When YAuS3 (C2/c) is calculated with PET-MAD-S 1.6+D3(BJ) (machine-learned potential), the formation energy is -1.20 eV per atom.
We ran SevenNet-0 (machine-learned potential) on monoclinic Ba2TeO5 (C2/c) and found that its formation energy is -2.10 eV per atom.